elementary step MoO₂Cl₂* + * → MoO₂Cl* + Cl* on Mo(111) / harmonic transition-state theory on RPBE//rev-vdW-DF2 (remark: the barrier may be too low, as DFT didn't follow the whole path; it probably has a faster way to split) / decadic logarithm of the forward rate coefficient in s⁻¹ at 200 °C 13.0 / decadic logarithm of the forward rate coefficient in s⁻¹ at 300 °C 13.1 / decadic logarithm of the forward rate coefficient in s⁻¹ at 400 °C 13.1 / base-10 logarithm of the per-site reverse rate constant in s⁻¹ at 300 °C and unit coverages 5.9 / log10 of the probability of reaction per surface impingement from the gas at 300 °C 0.0
gas-phase reaction BH2(OiPr) → BH(OiPr) + H / a collision-limit estimate on CCSD(T)//PBE0-D3(BJ) (remark: not checked against measurements) / log10 of an upper bound on the high-pressure rate constant in s⁻¹ at 200 °C -31.1 / log10 of an upper bound on the high-pressure rate constant in s⁻¹ at 300 °C -22.7 / log10 of an upper bound on the high-pressure rate constant in s⁻¹ at 400 °C -16.8